When Ca<sub>4</sub>PdZn (P4/mmm, tetragonal) is calculated with r2SCAN, the interband ε<sub>2</sub> at 0.5 eV is 67, the interband ε<sub>2</sub> at 0.75 eV is 44, the interband ε<sub>2</sub> at 1 eV is 24, the interband ε<sub>2</sub> at 1.25 eV is 14, the interband ε<sub>2</sub> at 1.5 eV is 11 and the interband ε<sub>2</sub> at 2 eV is 6.0.
When SrNi<sub>3</sub>Sn<sub>2</sub> (C2/m, monoclinic) is calculated with r2SCAN, the d<sub>NN</sub>(Ni–Ni) is 2.31 angstrom, the distance between the nearest nickel and tin atoms is 2.49 angstrom and the distance between the nearest strontium and nickel atoms is 3.08 angstrom.
When BaAg2Au4 (I4/mmm) is calculated with r2SCAN, the mean atoms-in-molecules (AIM) charge on Ba is 1.36 e, the mean atoms-in-molecules (AIM) charge on Ag is 0.16 e and the mean atoms-in-molecules (AIM) charge on Au is -0.42 e.
When Mg<sub>2</sub>Ag<sub>3</sub> (I4/mmm, tetragonal) is calculated with r2SCAN, the density of states at the Fermi level is 0.27 per eV per atom.